DFT results

Crystal; Symmetry; System; Functional; Excess energy per unit surface area vs. the bulk and free H2 molecules [J/m²]
SnSi2Ge3(11-20); P3m1, No. 156; film thickness: 4.1 Å, termination: H; PET-OMAD-S (machine-learned potential); 0.226
Ge(110); -; film thickness: 10.1 Å, termination: H; PBEsol; 0.377
4H-SiC; P63mc; (10-10) surface, 10.7 Å film, hydrogen-capped; r2SCAN; -0.011
Si(001); -; film thickness: 4.1 Å, termination: H; PET-OMAD-S (machine-learned potential); 0.409